{"compound": "amorphous SiO2 with 4.1 OH/nm²", "system": "band of the bend of OH bonded to Si (mixed with the Si-O stretch of OH bonded to Si; the lower in wavenumber of 2 such; one mode per cell) at the reacting site before the step O-SiHCl2* + H2O → O-SiHCl(OH)* + HCl (earlier: SiHCl3 binds at O-H and loses Cl as HCl), lateral cell size 1.5 nm²", "method": "rev-vdW-DF2", "remark": "not checked against measurements; one small patch, and a learned potential made the glass", "IR intensity per cell with the field normal to the surface [km/mol]": 110}